Calculated properties

With r2SCAN, we obtain for neutral Ni on the vanadium site in cubic NiPtV6 (#200) (32-atom cell, chemical potentials of the pure elements) a formation energy E_f of 0.3 eV.